compound; space group; case; method; minimum Ca–Ca separation [Å]
rhombohedral Ta₂₅Ca₂C₂₇; R3̄m, rhombohedral; far pair; r2SCAN; 5.497
orthorhombic Au₄Nb₁₁Ca; Immm, orthorhombic; close pair; r2SCAN; 2.680
orthorhombic Pb₇CaSe₈; Fmm2, orthorhombic; close pair; r2SCAN; 4.336